Computed values

Task: estimate the ωB97X-D3(BJ) result for gaseous SrCl2⁻ (doublet, anion of: strontium dichloride).
Answer: Sr–Cl interatomic distance (central atom to ligand) 2.675 Å and Cl–Sr–Cl interatomic angle 120 °